Computed values

O vacancy with added F near the Si4O5N2/Si(001) interface, z = 4.7 Å into amorphous Si4O5N2, with z = 0 at interface 1 by hybrid DFT (HSE06) (remark: one site in one model; the defect moves or rebonds away from this site; its rebonding leaves an atom further out short of a bond; not checked against measurements) → binding energy (positive if bound) relative to interstitial F 4.7 Å into the amorphous Si4O5N2 (Fermi level at the VBM of Si) 2.99 eV